Computed values

crystal & space group & case & theory & remark & result \\
\hline
HfWO$_{5}$ & I4mm & - & DFT-r2SCAN & doubtful & shortest O nearest-neighbour distance 1.818 angstrom \\
Te$_{2}$P$_{2}$O$_{9}$ & Cc & - & DFT-PBEsol & - & shortest O nearest-neighbour distance 1.551 angstrom; maximum distance from O to its first-shell neighbors 1.919 angstrom \\
ZnSnO$_{2}$ & Pm & - & DFT-PBE & - & shortest O nearest-neighbour distance 1.986 angstrom; maximum distance from O to its first-shell neighbors 2.239 angstrom \\
LaLuTa$_{2}$O$_{8}$ & C2 & - & DFT-PBE & - & shortest O nearest-neighbour distance 1.873 angstrom; maximum distance from O to its first-shell neighbors 1.965 angstrom \\
CdCu$_{3}$O$_{4}$ & Pm & - & DFT-PBEsol & - & shortest O nearest-neighbour distance 1.858 angstrom; maximum distance from O to its first-shell neighbors 2.170 angstrom \\
CrPtO2 & C2/m & - & DFT-PBEsol & - & shortest O nearest-neighbour distance 1.953 angstrom; maximum distance from O to its first-shell neighbors 2.002 angstrom \\
CsH2PO4 & P21/m & - & DFT-PBE & - & shortest O nearest-neighbour distance 1.021 angstrom; maximum distance from O to its first-shell neighbors 1.537 angstrom \\
Ta3VO10 & Pm & - & DFT-PBE & - & shortest O nearest-neighbour distance 1.608 angstrom; maximum distance from O to its first-shell neighbors 2.205 angstrom \\
SnSi$_{2}$O$_{6}$ & C2 & - & DFT-PBEsol & - & shortest O nearest-neighbour distance 1.624 angstrom; maximum distance from O to its first-shell neighbors 1.638 angstrom \\
GeSiSb$_{2}$O & Cc & - & DFT-PBEsol & - & shortest O nearest-neighbour distance 1.657 angstrom; maximum distance from O to its first-shell neighbors 1.865 angstrom \\
BiSbO4 & P21/c & - & DFT-PBEsol & - & shortest O nearest-neighbour distance 1.921 angstrom; maximum distance from O to its first-shell neighbors 2.009 angstrom \\
hafnium titanate (HfTiO$_{4}$) & C2/m & +3% biaxial strain in the (010) plane & DFT-PBE & doubtful & shortest O nearest-neighbour distance 1.931 angstrom \\
Hf$_{3}$ZrO$_{8}$ & P$\bar{4}$2m & -0.5% biaxial strain in the (001) plane & DFT-PBEsol & doubtful & shortest O nearest-neighbour distance 2.044 angstrom \\
Mo2As2O & R-3m & +3% uniaxial strain along [0001] & DFT-r2SCAN & doubtful & shortest O nearest-neighbour distance 1.892 angstrom; maximum distance from O to its first-shell neighbors 1.892 angstrom \\
Li$_{2}$VCrO$_{4}$ & C2/m & - & DFT-PBE & - & shortest O nearest-neighbour distance 2.004 angstrom; maximum distance from O to its first-shell neighbors 2.134 angstrom \\
Ta$_{3}$NbO$_{10}$ & Pm & - & DFT-PBE & - & shortest O nearest-neighbour distance 1.873 angstrom; maximum distance from O to its first-shell neighbors 2.241 angstrom \\
brannerite-type zinc metavanadate & - & - & DFT-r2SCAN & - & shortest O nearest-neighbour distance 1.671 angstrom; maximum distance from O to its first-shell neighbors 1.844 angstrom \\
tantalum pentoxide (Ta$_{2}$O$_{5}$) & Cm & - & DFT-r2SCAN & - & shortest O nearest-neighbour distance 1.861 angstrom \\
Hf$_{2}$TiGeO$_{8}$ & Cm & - & DFT-r2SCAN & - & shortest O nearest-neighbour distance 1.744 angstrom; maximum distance from O to its first-shell neighbors 2.260 angstrom \\
farringtonite Mg$_{3}$P$_{2}$O$_{8}$ & P2$_{1}$/c & - & DFT-PBE & - & shortest O nearest-neighbour distance 1.543 angstrom; maximum distance from O to its first-shell neighbors 1.564 angstrom \\
GeSiO$_{4}$ & P2$_{1}$ & - & DFT (LDA) & - & shortest O nearest-neighbour distance 1.613 angstrom; maximum distance from O to its first-shell neighbors 1.744 angstrom \\
InGaO$_{3}$ & Cm & - & DFT-PBE & - & shortest O nearest-neighbour distance 1.899 angstrom; maximum distance from O to its first-shell neighbors 2.226 angstrom \\
NaVO$_{2}$ & C2/m & - & DFT-PBEsol & - & shortest O nearest-neighbour distance 2.009 angstrom; maximum distance from O to its first-shell neighbors 2.050 angstrom \\
scandium aluminate (ScAlO$_{3}$) & C2/m & - & DFT (LDA) & - & shortest O nearest-neighbour distance 1.785 angstrom; maximum distance from O to its first-shell neighbors 2.272 angstrom \\